{"formula": "YLuN2", "sg": "P4/mmm", "xc": "PBE", "mean atomic volume [Å3/atom]": 14.0}